Simulation summary

Crystal	Space group	System	Theory	Remark	Result
amorphous In-Ga-Zn oxide (In:Ga:Zn = 10:1:1)	-	O atom (bonded to 4 In; 3.56 Å from the defect) at interstitial H (charge -1; as a hydroxyl; nearest metals In at 2.4 Å, In at 2.7 Å, In at 2.8 Å, Ga at 2.9 Å and In at 3.4 Å)	r2SCAN	such values missed their lab check; a learned potential made the glass; the structure isn't a minimum in HSE06; it may ionize in a larger cell; metals trap two of the electrons, and in HSE06 such forms are almost never as stable as charge +1; includes a lasting rearrangement of the glass	C_Q (e²qQ/h) of ¹⁷O 1.95 MHz; η (EFG) 0.25
H loss from adsorbed N2H4 to give NH2NH* and H* on Ir(111) after preadsorption of 1.9 C5H5 per nm²	-	1.61 nm² cell	r2SCAN+rVV10//rev-vdW-DF2	the same calculation in rev-vdW-DF2 missed its lab check on clean surfaces' barriers; the layer has a lower arrangement that the search missed; any barrier to entering the layer is left out	ETS − E(gas-phase reactant) -0.80 eV
SiCO glass without hydrogen (carbon content 9 at.%, represented by Si42C10O64)	-	reaction Si-C + HCl → Si-Cl + H-C of one molecule with one Si-C bond, at one 1.89 Å bond picked as typical, with the attacked Si bonded to 2 O and 2 C, and the leaving C to 4 Si at angles of 82°, 112° and 120° to the bond	transition-state theory on r2SCAN+rVV10	not checked against measurements; the glass is a bond-switching model; no tunnelling or back reaction	log10 of the pre-exponential factor in s⁻¹ at 900 °C, including the zero-point contribution 12.1
In-Ga-O in the amorphous phase (In:Ga at. ratio 1:2)	-	O atom (of a hydroxyl; neighbours Ga at 1.93 Å (which has 5 O), In at 2.41 Å (7 O); H at 0.971 Å; 0.97 Å from the defect) at interstitial H (charge +1; as a hydroxyl; nearest metals Ga at 2.3 Å, In at 2.7 Å, Ga at 3.1 Å, In at 3.3 Å and Ga at 3.3 Å)	HSE06 on r2SCAN geometries	such values missed their lab check; a learned potential made the glass; the sign means little, as η is near 1	C_Q (e²qQ/h) of ¹⁷O 6.35 MHz; η (EFG) 0.99
unpassivated Si(111)-2×2 surface with silicon adatoms	-	reaction SbCl3(g) → SbCl2* + Cl* (dissociative adsorption; SbCl2 goes to the Si rest atom and Cl to the Si adatom) at an adatom and the nearest rest atom (bare Si and bare Si), 1.54 nm² cell	HSE06-D3(BJ)//r2SCAN+rVV10	r2SCAN+rVV10 missed its lab check on barriers; other bonds change too	activation energy for the back reaction 1.27 eV
thermal-mode ALD W on W(110) (precursor: W(CO)6, co-reactant: O3)	-	doses: 10 Pa for 2 s then 100 Pa for 10 s, with 5 s purges	a mean-field microkinetic model on r2SCAN+rVV10//rev-vdW-DF2 (worse than guessing on published processes)	this model missed its lab check; the growth of metal is probably false, as such processes give oxides; the model has no sink for the precursor's carbon, so any that stays limits growth; saturation is unsure, as dense layers rebuild the surface; self-limited growth, with solid WO2 favoured	net W atom uptake per ALD cycle at 300 °C 2.8 atoms/nm²; net W atom uptake per ALD cycle at 400 °C 3.2 atoms/nm²
In-Zn-O in the amorphous phase (In:Zn at. ratio 1:2)	-	Zn atom (bonded to 5 O; to 4 O without the defect; 3.73 Å from the defect) at interstitial H (charge -1; as a hydroxyl; nearest metals Zn at 2.4 Å, Zn at 2.4 Å, Zn at 2.4 Å, Zn at 2.4 Å and In at 2.5 Å)	r2SCAN	not checked against measurements; a learned potential made the glass; it may ionize in a larger cell; metals trap two of the electrons, and in HSE06 such forms are almost never as stable as charge +1; without the cell's charged background, about 0.2 eV higher per unit of positive charge; with the core hole its sign may differ	Zn 1s XPS binding energy shift (initial-state approximation) referenced to the mean of all Zn sites in the defect-free film -0.04 eV; defect-induced initial-state shift in the Zn 1s binding energy of the same atom -0.24 eV
rutile tin(IV) oxide	-	silver atom occupying a tin lattice site (Ag_{Sn}), net spin 0 μB at charge +1 and 1 μB at charge 0	DD-r2SCAN	-	charge-state transition level (0/1+) referenced to the VBM 1.24 eV; charge-state transition level (0/1+) under the CBM 2.75 eV
F-terminated m-HfO2(-111) (18.3 F nm⁻²)	-	surface Hf atom (bonded to 3 O and 4 F, and to O of the adsorbate; 2.1 Å below the adsorbate-free surface's top heavy atom) beside intact adsorbed EtCOOH, coverage 0.76 per nm²	PBEsol ΔSCF on r2SCAN+rVV10 geometries	its lab check passed, but had no case like this; the surface is metastable, as it has a lower form; a bond of the surface opens; less sure for a transition metal in a compound	Hf 4f7/2 CLS relative to the substrate component 1.01 eV
fluorinated TiO2 anatase (101) carrying 5.2 atop and 5.2 bridging F per square nanometre, after each of 0.9 O per square nanometre was replaced by 2 F	-	removal of one surface atom as TiF4(g), 1.16 nm² cell	rev-vdW-DF2//r2SCAN+rVV10	not checked against measurements; a rebuilt layer, which a real surface needn't reach; an upper bound	lowest removal energy found among the sites, with any ligands supplied by the surface 1.54 eV
monoclinic zirconium oxide	-	cobalt atom occupying a zirconium lattice site (Co_{Zr}), charge 0, spin 5/2, about C1 symmetry, nucleus: O with 3 Zr at 2.13 to 2.30 Å and 1 Co at 2.15 Å, 2.15 Å from the atom with the most spin	HSE06	-	isotropic hyperfine interaction with the oxygen-17 nucleus -8.41 MHz; anisotropic ¹⁷O hyperfine coupling constant b (A∥ = a + 2b) -2.46 MHz; ¹⁷O NQCC -1.51 MHz; quadrupole asymmetry parameter 0.79; site spin magnetisation (Voronoi-cell integration) 0.075 electrons; atomic s spin population ρs (PAW sphere) 0.005 electrons
bare Co(0001) surface	-	reaction SiH2* → SiH* + H* (further dissociation; following SiH4 → SiH3* + H* and then SiH3* → SiH2* + H*; the grafted Si is bonded to three Co of the surface), 0.84 nm² cell	r2SCAN+rVV10	-	ZPE correction to the barrier -0.05 eV; change in zero-point energy on reaction 0.00 eV
tantalum(III) nitride	Fm-3m	free-standing 1.76 nm thick (100) film, 8 atomic layers, 300 K, current along [001]	r2SCAN	not checked against measurements	Sharvin conductance per unit width with EF shifted by -0.2 eV 21.4 G₀/nm; Sharvin conductance per unit width with EF shifted by -0.1 eV 22.1 G₀/nm; Sharvin conductance per unit width with EF shifted by +0.1 eV 22.4 G₀/nm; Sharvin conductance per unit width with EF shifted by +0.2 eV 21.9 G₀/nm
W-for-Al substitution at the coincidence-site-lattice interface of θ-CuAl2(001) (Al-terminated) and α-quartz SiO2(0001) (O-terminated)	-	one solute atom per 1.08 nm², matched at 3:5 surface cells, rotated by 15°, SiO2 strained by 3.5% and -0.4%	r2SCAN	not checked against measurements; an idealized interface, with no sites tried inside the SiO2; the partner has distorted; the conductor would break within itself first; the fracture surfaces are metastable; the bare oxygen-rich face may have a lower form	ΔEFS of a substitutional solute, bulk CuAl2 site to CuAl2 fracture surface (negative if bound) -0.03 eV
OH-terminated amorphous InGaZnO4 (6.9 OH nm⁻²)	-	O atom (in a molecule with no bond to the surface; bonded to C; one of 6 alike) of intact adsorbed Mo(CO)6, coverage 0.86 per nm²	r2SCAN+rVV10	one small patch, and a learned potential made the glass; the surface is metastable, as it has a lower form	bonded O–C distance 1.14 Å; vertical position with respect to the top non-H surface atom prior to adsorption 2.7 Å
Ga-Zn-O in the amorphous phase (Ga:Zn at. ratio 1:2)	-	O atom (bonded to 2 Ga and 1 Zn; 3.18 Å from the defect) at interstitial H (charge -1; as a hydroxyl; nearest metals Zn at 2.4 Å, Zn at 2.6 Å, Zn at 2.6 Å, Zn at 2.6 Å and Zn at 2.7 Å)	HSE06 on r2SCAN geometries	such values missed their lab check; a learned potential made the glass; metals trap two of the electrons, and in HSE06 such forms are almost never as stable as charge +1; includes a lasting rearrangement of the glass	C_Q (e²qQ/h) of ¹⁷O 5.80 MHz
amorphous In-Zn oxide (In:Zn = 5:1)	-	O atom (neighbours In at 2.10 Å (which has 5 O), In at 2.11 Å (6 O), In at 2.14 Å (5 O), In at 2.34 Å (6 O); 2.11 Å from the defect) at an O vacancy (charge +2; the missing O was bonded to 4 In; nearest metals In at 2.1 Å, In at 2.4 Å, In at 2.6 Å, In at 3.1 Å and In at 3.1 Å)	LAK on r2SCAN geometries	such values missed their lab check; a learned potential made the glass; the sign means little, as η is near 1	C_Q (e²qQ/h) of ¹⁷O 2.60 MHz; η (EFG) 0.89
In-Zn-O in the amorphous phase (In:Zn at. ratio 1:5)	-	Zn atom (bonded to 4 O; 3.77 Å from the defect) at an O vacancy (charge +2; the missing O was bonded to 4 Zn; nearest metals Zn at 1.9 Å, Zn at 2.0 Å, Zn at 2.1 Å, Zn at 2.9 Å and Zn at 3.3 Å)	HSE06 on r2SCAN geometries	such values missed their lab check; a learned potential made the glass	⁶⁷Zn quadrupole coupling constant (C_Q) 25.4 MHz
Ge	Fd-3m	cleavage through a sheet of Si on Ge sites in the (100) plane, 1.55 Si per nm² or 1 per 4 primitive cells of the plane, neutral cell, cut between atomic planes 1.42 Å apart	r2SCAN	on a k-mesh that may miss the band edges	computed energy gap Eg with the separation across the cleavage plane rigidly increased by 0.25 Å 0.06 eV; computed energy gap Eg with the separation across the cleavage plane rigidly increased by 0.45 Å 0.00 eV; computed energy gap Eg with the separation across the cleavage plane rigidly increased by 0.56 Å 0.00 eV; computed energy gap Eg with the separation across the cleavage plane rigidly increased by 0.65 Å 0.00 eV; computed energy gap Eg with the separation across the cleavage plane rigidly increased by 0.9 Å 0.00 eV; computed energy gap Eg with the separation across the cleavage plane rigidly increased by 1.4 Å 0.00 eV
cobalt disilicide	Fm-3m	cleavage through a sheet of Hf on Co sites in the (111) plane, fluorite-type structure, 2.05 Hf per nm² or 1 per 4 primitive cells of the plane, neutral cell, cut between atomic planes 1.53 Å apart, with Si outermost on both sides	r2SCAN+rVV10 on r2SCAN geometries	not checked against measurements	change in unrelaxed cleavage energy per Hf atom with respect to the pristine crystal -0.84 eV; σ_max of the rigid traction–separation curve (estimated at the r²SCAN peak position) 29.6 GPa; relative change in peak traction compared with the pure crystal, estimated at the r2SCAN peak opening -7.0 %
hydroxylated hexagonal La2O3(0001) (10.0 OH/nm²)	-	O atom (in C3H8AlO2; bonded to H and Al; accepting an H bond from O) of the adsorbed product of the step O-AlMe(OiPr)* + H2O → O-Al(OH)(OiPr)* + CH4 (earlier: AlMe2(OiPr) monomer binds at O-H and loses Me as CH4), coverage 0.83 per nm²	r2SCAN ΔSCF on r2SCAN+rVV10 geometries	its lab check passed, but had no case like this; one of several forms of this termination; the surface is metastable, as it has a lower form; the substrate's O line converged slowly; the product may have lower forms; a little less sure, as it converged slowly	O 1s CLS relative to the substrate component 3.70 eV; ΔBE_final(O 1s) vs. substrate peak 2.30 eV
heterobilayer of antiparallel GaSe-type AlSe stacked on SnS2 in the AbC AccA configuration	-	sites lettered from the bottom, anions in capitals, strained to a common lattice	optB86b-vdW	not checked against measurements; sensitive to the choice of valence shells	vertical distance between the nearest atomic planes of adjacent layers 3.097 Å
amorphous In-Ga-Zn oxide (In:Ga:Zn = 4:1:1)	-	O atom (bonded to 1 In and 2 Ga; 2.92 Å from the defect) at interstitial H (charge -1; as a hydroxyl; nearest metals In at 2.4 Å, Ga at 2.5 Å, In at 2.5 Å, In at 2.6 Å and Zn at 2.7 Å)	HSE06 on r2SCAN geometries	such values missed their lab check; a learned potential made the glass; it may ionize in a larger cell; metals trap two of the electrons, and in HSE06 such forms are almost never as stable as charge +1; includes a lasting rearrangement of the glass	C_Q (e²qQ/h) of ¹⁷O 4.86 MHz
(10-10) surface of fluorinated wurtzite-type ZnO, 11.9 F atoms/nm²	-	ligand transfer F* + SiBr(CH3)3 → Br* + SiF(CH3)3, which hands Br to a top Zn atom (originally bonded to 4 F and 1 O), 1.34 nm² cell	RPBE//r2SCAN+rVV10	not checked against measurements; the surface is metastable, as it has a lower form	adsorption energy before reaction (negative if bound) -0.18 eV; overall reaction energy, separated reactants to separated products -0.92 eV; energy of the adsorbed products relative to the separated reactants, before desorption 0.25 eV; energy of the desorbed gaseous product relative to its adsorbed state -1.17 eV
low-cristobalite SiO2(101) with 4.9 single silanol groups per square nanometre	-	reaction O-H* + BCl3 → O-BCl2* + HCl (first ligand exchange), 1.63 nm² cell	ωB97M-V//r2SCAN+rVV10 with a CCSD(T) cluster correction	r2SCAN+rVV10 missed its lab check on barriers; a lower path may exist; other bonds change too	ΔE‡ (from the adsorbed state) 0.41 eV; overall activation energy, largest rise from any state to a later one, with desorption included 0.41 eV
thermal ALD of CoAl on Al/Co-terminated CoAl(110) from Co(tmeda)Cl2, then Al(CH3CH(CH2)CH3)3	-	doses: 10 Pa for 2 s then 100 Pa for 10 s, with 5 s purges, tmeda: tetramethylethylenediamine	a mean-field microkinetic model on RPBE//rev-vdW-DF2 (worse than guessing on published processes)	this model missed its lab check; the model has no sink for the precursor's carbon, so any that stays limits growth; no growth of CoAl, with solid C favoured; that may be false, as this functional puts deposition too far uphill	net Al atom uptake per ALD cycle at 100 °C -0.0093 atoms/nm²; net Co atom uptake per ALD cycle at 100 °C 0.00 atoms/nm²; net Al atom uptake per ALD cycle at 200 °C -0.0086 atoms/nm²; net Co atom uptake per ALD cycle at 200 °C 0.00 atoms/nm²; net Al atom uptake per ALD cycle at 300 °C 0.00 atoms/nm²; net Co atom uptake per ALD cycle at 300 °C 0.0064 atoms/nm²
platinum	Fm-3m	Cu on Pt's site at the 1/2⟨110⟩ 60° dislocation, Burgers vector 1/2⟨110⟩, line along ⟨110⟩, glide plane (111), one defect per 8.3 Å of line	PBEsol	the same calculation in r2SCAN missed its lab check in other metals	binding energy to the dislocation (positive = attractive) 0.05 eV
w-aluminium nitride	-	germanium–silicon defect pair (Ge_{Al}–Si_{Al}), charge -2, Cs symmetry	HSE06 at r2SCAN's lattice	-	minimum Si-N bond distance at the defect in the 72-site cell with one k-point 1.664 Å
IrCl(CO)3(ads) on (Al,Ir)-terminated IrAl(110) with CH3(ads) already present at 5.9 nm⁻²	-	1.02 nm² cell	rev-vdW-DF2	this method missed its lab check on clean surfaces	E_ads (negative if bound) -2.62 eV
In-Ga-O in the amorphous phase (In:Ga at. ratio 2:1)	-	O atom (neighbours In at 2.00 Å (which has 5 O), In at 2.04 Å (6 O), In at 2.19 Å (6 O)), defect-free, quenched sample 8, 1 eV broadening, energy scale calibrated to ZnO's measured peak	LAK with a full core hole on r2SCAN geometries	not checked against measurements; a learned potential made the glass	O K-edge absorption intensity at the top of peak 1 of 4 (as a cross section) 1.11 Mb; σ_abs at O K-edge peak 2 of 4 0.73 Mb; σ_peak (O K-edge XAS, peak 3 of 4) 0.61 Mb; σ_peak (O K-edge, peak 4 of 4) 0.46 Mb
In-Ga-O in the amorphous phase (In:Ga at. ratio 3:1)	-	In atom (bonded to 5 O; 3.55 Å from the defect) at interstitial H (charge -1; as a hydroxyl; nearest metals In at 2.5 Å, In at 2.6 Å, In at 2.8 Å, In at 3.0 Å and In at 3.3 Å)	HSE06 on r2SCAN geometries	such values missed their lab check, which had only other elements; a learned potential made the glass; it may ionize in a larger cell; metals trap two of the electrons, and in HSE06 such forms are almost never as stable as charge +1	indium-115 quadrupolar coupling C_Q -270 MHz
H interstitial in amorphous Ga2O3	-	180-atom sample no. 3, Fermi level at the conduction band minimum, against ½H2	HISS	a learned potential made the glass; the activation energy is too high, to judge by measurements	combined formation (lowest) and long-range migration energy, E_f + Eb, in the +1 charge state 1.17 eV